- Al2NiRh (space group P4/mmm, no. 123): SevenNet-0 (machine-learned potential) min. optical phonon freq. at Γ (imag. as negative) 116.6 1/cm
- calcium hydride bromide (space group P6_3/mmc, no. 194), at the lattice parameters of CaHI: DFT (PBE) min. optical phonon freq. at Γ (imag. as negative) -61.19 1/cm, average high-frequency dielectric constant 3.878